Simulation summary

rev-vdW-DF2 gives the dissociation of adsorbed O$_{3}$ into O$_{2}$* and O* on Rh(211) bearing 1.7 hexafluoroacetylacetonate per nm² (1.78 nm² cell, hfac: hexafluoroacetylacetonate) (remark: the layer has a lower arrangement that the search missed; the search may have missed a lower arrangement of the layer) a d(O–O) at the saddle point for the bond being cleaved of 1.53 angstrom, a magnitude of the imaginary frequency at the transition state in the rigid-slab approximation of 275 cm-1, a net adsorbate charge at the transition state from Bader analysis of -0.66 e and a ZPE difference between transition state and initial state of -0.01 eV.